2H-MoS2 (P63/mmc): calculated and measured properties

### Transverse speed of sound
| source | value | notes |
|---|---|---|
| r2SCAN+rVV10 | 2.61 km/s | calculated |
| measured | 1.85 km/s | molybdenite |

### Thermal expansion at 300 K
| source | value | notes |
|---|---|---|
| r2SCAN+rVV10 | 6.7 10⁻⁶/K | calculated |
| measured | 5.84 10⁻⁶/K | hexagonal, polycrystal, 300 to 810 K, pellet, 95% dense |

### Longitudinal speed of sound
| source | value | notes |
|---|---|---|
| r2SCAN+rVV10 | 4.52 km/s | calculated |
| measured | 3.9 km/s | molybdenite |

### Debye temperature
| source | value | notes |
|---|---|---|
| r2SCAN+rVV10 | 328 K | calculated |
| measured | 290 K | calorimetric, fit at T near theta/2 |

### Bulk modulus
| source | value | notes |
|---|---|---|
| r2SCAN+rVV10 | 57.7 GPa | calculated |
| HSE06+D3 | 75 GPa | calculated |
| r2SCAN+D4 | 55 GPa | calculated |
| measured | 53.4 GPa | - |

### Formation energy
| source | value | notes |
|---|---|---|
| vdW-DF-cx | -0.975 eV/atom | calculated |
| r2SCAN+rVV10 | -0.991 eV/atom | calculated |
| rev-vdW-DF2 | -0.96 eV/atom | calculated |
| r2SCAN+D4 | -0.997 eV/atom | calculated |
| measured | -64.96 kcal/mol, or -0.939 eV/atom | formation enthalpy |